DFT results

PET-OMat-S (machine-learned potential) predicts that cubic Ag2InGe (Fm-3m, no. 225) has an elastic modulus C11 of 49.53 GPa, an elastic modulus C12 of 68.81 GPa and an elastic modulus C44 of 7.08 GPa.
SevenNet-0 (machine-learned potential) predicts that rhombohedral Pb2OTe (R-3m, no. 166) has an elastic modulus C11 of 57.18 GPa, an elastic modulus C12 of 72.42 GPa, an elastic modulus C13 of 44.04 GPa, an elastic modulus C33 of 74.09 GPa and an elastic modulus C44 of 26.20 GPa.
MACE-MPA-0 (machine-learned potential) gives cubic CoCu (Pm-3m, no. 221) an elastic modulus C11 of 139.7 GPa, an elastic modulus C12 of 167.8 GPa and an elastic modulus C44 of 140.4 GPa.
SevenNet-0 (machine-learned potential) gives rhombohedral CuSbF4 (R-3m, no. 166) an elastic modulus C11 of 126.7 GPa, an elastic modulus C12 of 85.80 GPa, an elastic modulus C13 of 59.70 GPa, an elastic modulus C33 of 101.8 GPa and an elastic modulus C44 of 2.68 GPa.
SevenNet-0 (machine-learned potential) gives rhombohedral Cu3Co3O8 (R-3m, no. 166) an elastic modulus C11 of 72.55 GPa, an elastic modulus C12 of 159.6 GPa, an elastic modulus C13 of 90.75 GPa, an elastic modulus C33 of 159.1 GPa and an elastic modulus C44 of 12.86 GPa.
SevenNet-0 (machine-learned potential) predicts that cubic TaHg3 (Pm-3m, no. 221) has an elastic modulus C11 of 124.2 GPa, an elastic modulus C12 of 109.2 GPa and an elastic modulus C44 of -15.92 GPa.
SevenNet-0 (machine-learned potential) gives tetragonal CuPbAs (P42/mmc, no. 131) an elastic modulus C11 of 93.04 GPa, an elastic modulus C12 of 19.53 GPa, an elastic modulus C13 of 22.85 GPa, an elastic modulus C33 of 26.36 GPa and an elastic modulus C44 of -7.08 GPa.
DFT (LDA) predicts that CsTlFBr (P4mm) has an elastic modulus C11 of 25.29 GPa, an elastic modulus C12 of 14.43 GPa, an elastic modulus C13 of 15.09 GPa, an elastic modulus C33 of 25.33 GPa and an elastic modulus C44 of -0.17 GPa.
MACE-MPA-0 (machine-learned potential) gives NbIn7 (Im-3m) an elastic modulus C11 of 42.38 GPa, an elastic modulus C12 of 61.68 GPa and an elastic modulus C44 of 21.14 GPa.
SevenNet-l3i5+D3(BJ) (machine-learned potential) gives rhombohedral RbLiIBr (R3m, no. 160) an elastic modulus C11 of 14.95 GPa, an elastic modulus C12 of 20.31 GPa, an elastic modulus C13 of 12.39 GPa, an elastic modulus C33 of 33.13 GPa and an elastic modulus C44 of 8.60 GPa.
DFT (PBEsol) gives AlSb (I-4m2) (remark: doubtful: the cell is unstable against strain in DFT) an elastic modulus C11 of 61.93 GPa, an elastic modulus C12 of 108.9 GPa, an elastic modulus C13 of 38.89 GPa, an elastic modulus C33 of 109.4 GPa and an elastic modulus C44 of 23.06 GPa.
PET-OMAD-S (machine-learned potential) predicts that trigonal Sc5AlN6 (P3m1, no. 156) (on the lattice of Ga5AlN6) has an elastic modulus C11 of 332.5 GPa, an elastic modulus C12 of 292.4 GPa, an elastic modulus C13 of 286.3 GPa, an elastic modulus C33 of 226.4 GPa and an elastic modulus C44 of 40.62 GPa.
DFT (PBEsol) predicts that cubic Sr4GeBr4 (P-43m, no. 215) has an elastic modulus C11 of 34.94 GPa, an elastic modulus C12 of 19.15 GPa and an elastic modulus C44 of 0.01 GPa.
SevenNet-0 (machine-learned potential) gives trigonal LaScO3 (P3m1, no. 156) (remark: doubtful: the cell is unstable against strain in DFT) an elastic modulus C11 of 148.0 GPa, an elastic modulus C12 of 146.7 GPa, an elastic modulus C13 of 52.11 GPa, an elastic modulus C33 of 96.04 GPa and an elastic modulus C44 of 41.97 GPa.
SevenNet-l3i5 (machine-learned potential) gives trigonal Ta5CrN6 (P-31m, no. 162) an elastic modulus C11 of 441.4 GPa, an elastic modulus C12 of 204.9 GPa, an elastic modulus C13 of 138.0 GPa, an elastic modulus C33 of 696.2 GPa and an elastic modulus C44 of -170.7 GPa.
PET-OMat-S (machine-learned potential) predicts that cubic LiMgAuSn (F-43m, no. 216) has an elastic modulus C11 of 55.21 GPa, an elastic modulus C12 of 60.35 GPa and an elastic modulus C44 of 32.66 GPa.
DFT (PBE) gives rhombohedral CaTiO3 (R3m, no. 160) (remark: doubtful: the cell is unstable against strain in DFT) an elastic modulus C11 of 265.2 GPa, an elastic modulus C12 of 94.53 GPa, an elastic modulus C13 of 67.54 GPa, an elastic modulus C33 of 191.8 GPa and an elastic modulus C44 of -382.1 GPa.
MACE-MPA-0 (machine-learned potential) predicts that RuCu2Al (Fm-3m) has an elastic modulus C11 of 172.7 GPa, an elastic modulus C12 of 184.4 GPa and an elastic modulus C44 of 108.8 GPa.
PET-OMAD-S (machine-learned potential) predicts that fcc W (remark: doubtful: the cell is unstable against strain in DFT) has an elastic modulus C11 of 146.0 GPa, an elastic modulus C12 of 375.0 GPa and an elastic modulus C44 of -41.06 GPa.
MACE-MPA-0 (machine-learned potential) predicts that hexagonal MgCuO2 (P-6m2, no. 187) (remark: doubtful: the cell is unstable against strain in DFT) has an elastic modulus C11 of 143.2 GPa, an elastic modulus C12 of 153.4 GPa, an elastic modulus C13 of 105.0 GPa, an elastic modulus C33 of 260.3 GPa and an elastic modulus C44 of 68.75 GPa.
PET-OMat-S (machine-learned potential) gives cubic Cu2AuSn (F-43m, no. 216) an elastic modulus C11 of 79.16 GPa, an elastic modulus C12 of 108.5 GPa and an elastic modulus C44 of 10.34 GPa.
SevenNet-l3i5 (machine-learned potential) predicts that Cu4NH (P-43m) (remark: doubtful: the cell is unstable against strain in DFT) has an elastic modulus C11 of 126.1 GPa, an elastic modulus C12 of 103.3 GPa and an elastic modulus C44 of -16.21 GPa.
DFT (PBE) gives tetragonal AlNbO4 (P-4m2, no. 115) (remark: doubtful: the cell is unstable against strain in DFT) an elastic modulus C11 of 356.3 GPa, an elastic modulus C12 of 254.0 GPa, an elastic modulus C13 of 63.14 GPa, an elastic modulus C33 of 247.0 GPa and an elastic modulus C44 of -416.9 GPa.
DFT (PBEsol) gives tetragonal YTaO4 (I-4m2, no. 119) (remark: doubtful: the cell is unstable against strain in DFT) an elastic modulus C11 of 348.2 GPa, an elastic modulus C12 of 95.83 GPa, an elastic modulus C13 of 124.1 GPa, an elastic modulus C33 of 201.2 GPa and an elastic modulus C44 of -348.2 GPa.